First-principles data

crystal	symmetry	system	functional	remark	result	experimental value
C4H5IN2O	P-1	-3% biaxial strain parallel to (010)	r²SCAN+D3(BJ)	-	hole mass (harmonic mean over directions) 3.024 m_e; energy relative to the unstrained cell 2.010 meV/atom; mean in-plane stress, positive in tension -0.978 GPa	-
SrTiP2O8	P-3m1	-	r2SCAN	-	hole mass (harmonic mean over directions) 1.962 m_e	-
C18H10Cl2O2Se2	P-1	-	r²SCAN+D3(BJ)	doubtful	hole mass (harmonic mean over directions) 5.649 m_e	-
carbon disulfide	Cmce	pressurized to 1 GPa	r²SCAN+D3(BJ)	doubtful	hole mass (harmonic mean over directions) 0.985 m_e	-
K3Na2AuO2Te	P-4m2	-1% biaxial strain parallel to (001)	r2SCAN	-	hole mass (harmonic mean over directions) 1.504 m_e; energy relative to the unstrained cell 0.960 meV/atom; mean in-plane stress, positive in tension -0.587 GPa	-
C14H16Cl2N2O6	P-1	+2.4% biaxial strain parallel to (100)	rVV10	doubtful: the result may have an error that comes from the set-up or the analysis	hole mass (harmonic mean over directions) 3.144 m_e	-
GaAlSe2	P-6m2	-1% biaxial strain parallel to (0001)	r²SCAN+D3(BJ)	-	hole mass (harmonic mean over directions) 0.416 m_e; median energy of the optical transitions 5.489 eV; energy relative to the unstrained cell 2.084 meV/atom; mean in-plane stress, positive in tension -1.306 GPa	-
C14H24Ge2	C2/m	-	r²SCAN+D3(BJ)	doubtful: the cell isn't fully relaxed	hole mass (harmonic mean over directions) 2.666 m_e	-
CsPbSiO3F	P-6m2	-	r²SCAN-L	-	hole mass (harmonic mean over directions) 0.878 m_e	-
B1 beryllium oxide	-	-	PBEsol	-	hole mass (harmonic mean over directions) 0.960 m_e; shear modulus (Hill average) 165.4 GPa; Young's modulus (Hill average) 407.7 GPa; elastic constant C11 338.4 GPa; elastic constant C12 211.3 GPa	BeO (P63mc): shear modulus = 161.8 GPa (polycrystal, 298 K), Young's modulus = 310 GPa (ceramic)
B6NP5	Pmm2	-	GFN1-xTB (tight binding)	-	hole mass (harmonic mean over directions) 0.279 m_e; shear modulus (Hill average) 108.7 GPa; Young's modulus (Hill average) 272.1 GPa; Poisson's ratio (Hill average) 0.252; Vickers hardness (empirical estimate) 16.41 GPa	-
C2H14F4O5TeZr	P-1	-	rVV10	doubtful	hole mass (harmonic mean over directions) 6.933 m_e	-
Cu6SnMoS8	F-43m	[110], [001] shear strain component = +1.8%	SG4	-	hole mass (harmonic mean over directions) 0.498 m_e	-
CaMgGe2P4	I-4	-	r2SCAN	-	hole mass (harmonic mean over directions) 0.403 m_e	-
Sc2Hg3Sb4	P-43m	-	revTPSS	-	hole mass (harmonic mean over directions) 0.121 m_e	-
AgZnAsO4	I-4	-	PBEsol	doubtful	hole mass (harmonic mean over directions) 2.152 m_e	-
C10H8Cl2F2N2Pt	P-1	pressurized to 0.5 GPa	r²SCAN+D3(BJ)	doubtful	hole mass (harmonic mean over directions) 9.333 m_e	-
C8H6O4S2W	P-1	pressurized to 1 GPa	rev-vdW-DF2	-	hole mass (harmonic mean over directions) 3.409 m_e	-
P2-type sodium cobalt oxide	-	[1-100], [0001] shear strain component = +4.5%	r2SCAN	doubtful	hole mass (harmonic mean over directions) 3.928 m_e	-
zinc telluride	F-43m	[110], [001] shear strain component = +1.2%	MS-B86bl	-	hole mass (harmonic mean over directions) 0.196 m_e; energy relative to the unstrained cell 0.519 meV/atom; shear stress 0.445 GPa	unstrained ZnTe (zinc blende, F-43m): hole mass = 0.6 m_e (single value)
ZnWN2	P63/mmc	-	TASK	-	hole mass (harmonic mean over directions) 0.607 m_e	-
gallium(II) sulfide	R-3m	+2% biaxial strain parallel to (10-10)	rev-vdW-DF2	-	hole mass (harmonic mean over directions) 0.419 m_e; energy relative to the unstrained cell 3.298 meV/atom; mean in-plane stress, positive in tension 1.337 GPa	-
Pb2Hf7O16	R-3	[1-100], [0001] shear strain component = +3.6%	r2SCAN	doubtful	hole mass (harmonic mean over directions) 1.065 m_e	-
Zn2HgSe3	P1	lattice fixed to that of Zn2HgS3	r2SCAN	doubtful	hole mass (harmonic mean over directions) 0.669 m_e	-
C2H8N4O3	P21/c	pressurized to 2 GPa	HSE06+D3(BJ)	doubtful	hole mass (harmonic mean over directions) 4.001 m_e	-
C6H2F4O2	P21/c	-	r²SCAN+D3(BJ)	doubtful	hole mass (harmonic mean over directions) 7.787 m_e	-
Ba2Bi2O5	P21/c	-	PBEsol	-	hole mass (harmonic mean over directions) 1.351 m_e	-
CsSc5S8	C2/m	-	r2SCAN	-	hole mass (harmonic mean over directions) 0.632 m_e	-
C2H4Sb4	Cc	-	r²SCAN+rVV10	doubtful	hole mass (harmonic mean over directions) 0.775 m_e	-
Bi4As2S3	P-3m1	-	r²SCAN+D3(BJ)	-	hole mass (harmonic mean over directions) 0.263 m_e	-
LiAgIn2Se4	I-4	-	TASK	-	hole mass (harmonic mean over directions) 0.663 m_e	-
NaIn2GaI4	P2/m	-	PBEsol	doubtful	hole mass (harmonic mean over directions) 0.200 m_e	-